InCo₂Sc (Cmmm) by GGA-PBEsol => electronic density of states near the Fermi level (within about 0.4 eV) 0.498 states/eV per atom